compound; space group; system; theory; result
CuAu-I Al0.5In0.5As; -; -0.8% uniaxial strain along [110]; DFT (PBEsol); volume per atom 25.3 Å3/atom
CrFePbO5; C2/m, no. 12; -; DFT (r2SCAN); magnetic moment 0.50 μB/atom
SrMgCuBi2; P3m1; -; LAK; volume per atom 31.3 Å3/atom
MoVTe4; P-6m2; -; rev-vdW-DF2; "D(E) averaged from about 0.2 eV below to about 0.2 eV above E_F 0.301 states/eV per atom; spin polarization near E_F -24.99 %; largest on-site spin moment 0.858 Bohr magnetons"